First-principles data

Sr2Pd3GeSb4 (P-4m2, no. 115) | r²SCAN | field gradient Vzz (Sr): -1.36 ×10²¹ V/m² | field gradient's asymmetry (Sr): 0.22 | quadrupole coupling size (Sr): 10.0 MHz | highest NQR line (Sr): 1.66 MHz | field gradient Vzz (Ge): -10.3 ×10²¹ V/m² | field gradient's asymmetry (Ge): 0.00
Y3Au (Cmcm, no. 63) | r²SCAN | electrons per atom (filled shells, Y 4d): 2.0 | band centre from the Fermi level (filled shells, Y 4d): -1.33 eV | electrons per atom (filled shells, Au 5d): 9.5 | band centre from the Fermi level (filled shells, Au 5d): -5.21 eV
Ru4AlGe3 (P4/mmm, no. 123) | r²SCAN | permittivity at 633 nm (ε1): 6.7 | permittivity at 633 nm (ε2): 13
Cr14VS20 (C2/m, no. 12) | r²SCAN | volume: 16.7 Å³/atom
Mg3MnN3 (P6_3/mmc, no. 194) | r²SCAN | mean Bader charge (Mg): 1.69 e | mean Bader charge (Mn): 0.72 e | mean Bader charge (N): -1.93 e
C14H10ClNO6 (P-1, no. 2) | r²SCAN+rVV10 | field gradient Vzz (N): -7.37 ×10²¹ V/m² | field gradient's asymmetry (N): 0.31 | quadrupole coupling size (N): 3.64 MHz | highest NQR line (N): 3.01 MHz | field gradient Vzz (Cl): 35.1 ×10²¹ V/m² | field gradient's asymmetry (Cl): 0.09
ScMn6Ga2Ge4 (P-6m2) | r²SCAN | elastic constant (C11): 175 GPa | elastic constant (C12): 23.1 GPa | elastic constant (C13): 47.4 GPa | elastic constant (C33): 240 GPa | elastic constant (C44): 74.8 GPa
CsTl2ClF2 (P2_1/m, no. 11) | HSE | theoretical least direct gap: 4.42 eV | theoretical band gap with spin-orbit coupling: 3.90 eV | theoretical least direct gap with spin-orbit coupling: 4.18 eV